DFT results

Formula & Space group & System & Functional & Remark & Result \\
\hline
Al₅N₂P₂As & R3m, No. 160 & (11-20) face, thickness t = 7.1 Å & RPBE & - & electron affinity χ 3.64 eV \\
Co₃Si & P6₃/mmc, No. 194 & (0001) face, thickness t = 3.9 Å & DFT (PBEsol) & - & density of states within about 0.2 eV of the Fermi energy 2.419 states/eV per atom \\
MgZnI4 & P2/m & - & PBEsol+D3(BJ) & - & conduction-band effective mass 0.77 mₑ \\
Bi₃Sb₃Se₄S₂ & P3m1, No. 156 & neutral missing Sb atom (site 3 of 3), supercell size: 36 atoms, reference: pure elements & rev-vdW-DF2 & - & E_f 1.06 eV \\
Ta2Si & I4/mcm & Ni substituting for Si, 1 in 8 & DFT (PBE) & - & density of states within about 0.4 eV of the Fermi energy 0.558 states/eV per atom \\
ordered In₀.₁₂₅Ga₀.₈₇₅As & P1, No. 1 & - & DFT (r2SCAN) & - & calculated widest band gap in the vicinity of the Fermi level 0.742 eV; calculated highest occupied to lowest unoccupied eigenvalue gap 0.742 eV \\
ordered PtS₀.₅Se₁.₅ & C2/m, No. 12 & - & PBE+D3(BJ) & - & V/N 19.2 Å³ per atom \\
Pt₂Ni₃ & C2/m, No. 12 & Fe atom occupying a Ni lattice site (site 1 of 2), 1 in every 18 substituted & MACE-MPA-0 (machine-learned potential) & - & substitution energy -0.44 eV \\
ordered InTe₀.₅Se₀.₅ & R3m, No. 160 & two-dimensional (2D) nanosheet, 2-layer-thick film & PBEsol+D3(BJ) & doubtful & ionization potential 5.02 eV \\
RbInS2 & I-42d & (110) surface, 10.4 Å film & vdW-DF-C09 & - & electron affinity χ 2.84 eV \\
4H-SiC & P63mc & neutral C-on-Si antisite (site 1 of 2), 32-atom cell, C-rich & LAK & doubtful: it includes the strain energy of another functional's geometry & E_f 3.60 eV \\
GaVSe4 & I-4 & - & PET-MAD-S 1.6 (machine-learned potential) & - & G_Hill 12.16 GPa; polycrystalline Young's modulus (Hill) 29.81 GPa; C11 29.11 GPa; C12 3.96 GPa; C13 17.33 GPa; C33 41.43 GPa \\